Calculated properties

r²SCAN+rVV10 predicts that K3Ce3HfSe8 in R-3m has a first-neighbor distance r(Hf–Se) of 2.72 angstrom, a first-neighbor distance r(Ce–Se) of 2.96 angstrom and a first-neighbor distance r(K–Se) of 3.28 angstrom.